DFT results

one-shot HSE06 on r2SCAN+rVV10 orbitals and geometries run on unsupported (011) nanosheet comprising 8 cationic layers of orthorhombic Pca21-ZrO2, polar axis [001], (1×2) surface cell of 76 Å² with 1 × (OH⁻ adsorbed on the P+ surface, H⁺ on the P− surface) (remark: not checked against measurements; includes the effect of the field from its faces' net charge; the bare film is only metastable) finished: ΔE_rxn per pair of charges added to the faces (clean-slab reference, H2O consumed, exothermic if negative) = -3.193 eV
r2SCAN on r2SCAN+rVV10 geometries run on isolated slab with 8 metal-atom layers built from bulk P42/nmc HfO2 in the (112) orientation, 4 adsorbed H2O per face per 36 Å² surface unit cell, indices based on a 3.6 × 3.6 × 5.2 Å unit cell (remark: the same calculation in r2SCAN+rVV10 missed its lab check; the bare film is only metastable; it may have no barrier to the lower form; only metastable) finished: adsorption energy per H2O relative to the bare film (negative if favorable) = -1.396 eV
one-shot HSE06 on r2SCAN+rVV10 orbitals and geometries run on a free-standing (011) film of 8 cation layers cut from polar orthorhombic (Pca21) Hf0.5Zr0.5O2, polar axis c, Hf and Zr in alternate planes, with 3 HCl taken up on each face per 37 Å² cell (remark: not checked against measurements; includes the effect of the field from its faces' net charge; the bare film is only metastable; it may have no barrier to the lower form; only metastable) finished: adsorption energy per HCl relative to the bare film (negative if favorable) = -1.283 eV
r2SCAN on r2SCAN+rVV10 geometries run on 6-cation-layer free-standing (001) slab of C2/m θ-Al2O3, Miller-indexed on a 11.8 × 2.9 × 5.6 Å cell, 2×1 surface supercell, 2 × (1 O → 2 F) on each face per 34 Å² cell (remark: not checked against measurements) finished: reaction energy relative to the bare film per O replaced by 2 F, consuming HF and releasing H2O (negative if favorable) = -3.050 eV